DFT results

Formula  Space group  Case  Functional  Remark  Work function [eV]
Pd3Sn  I4/mmm  (100) surface, 4.1 Å film  DFT (PBEsol)  -  4.84
PdNi3  C2/m  (010) surface, 3.9 Å film  HSE06 hybrid DFT  doubtful: the cells may be in different spin or electronic states, so their differences needn't come from the stated change  4.36
orthorhombic zirconium cobalt germanide ZrCoGe  No. 62  (001) face, 3.6 Å film  HSE06 hybrid DFT  -  3.55
monoclinic RuSc2GeSi  No. 12  (010) face, 8.1 Å film  r2SCAN meta-GGA  -  4.03
tetragonal intermetallic LaNb2Al4  No. 139  (100) face, 3.5 Å film  DFT (PBEsol)  -  4.36
monoclinic zirconium vanadium nitride Zr2VN2  No. 12  (110) face, 8.2 Å film  r2SCAN meta-GGA  -  2.89
tungsten molybdenum sulfide WMo2S6  -  Sc_{W} in a sheet, 1 in 4  DFT (PBEsol)  -  5.85
orthorhombic intermetallic YPtAg  No. 63  (010) face, 4.8 Å film  HSE06 hybrid DFT  -  2.58
hexagonal lanthanum zinc germanide La2Zn6Ge3  No. 189  (10-10) face, 19.7 Å film  HSE06 hybrid DFT  -  3.15
monoclinic palladium telluride PdTe5  No. 10  (100) face, 20.3 Å film  r2SCAN meta-GGA  -  4.91
intermetallic Ca2AgIn  -  film, in (100) orientation,, about 10 Å thick ({110} on the underlying cubic axes)  vdW-DF2  -  3.44
rhombohedral intermetallic Ba6IrPt  No. 148  (11-20) face, 11.4 Å film  r2SCAN meta-GGA  -  2.18